DFT results

| Compound | Symmetry | Case | Theory | Result |
|---|---|---|---|---|
| VNi7 | Amm2 | - | DFT-PBEsol | DOS within ~0.4 eV of EF 1.587 states/eV per atom |
| Hf5Co4Pd | P4/mmm | - | DFT-PBEsol | DOS within ~0.4 eV of EF 0.930 states/eV per atom; spin polarization P close to the Fermi level -1.73 %; maximum site-projected spin moment 0.706 μB |
| La3YGa4 | P4/mmm | V_Y^× defect, 32-atom simulation cell, with respect to the elemental phases | DFT (r2SCAN) | E_f 2.4 eV |
| Nb2IrRh | P4/mmm | - | SevenNet-l3i5 (machine-learned potential) | enthalpy of formation -0.4 eV per atom |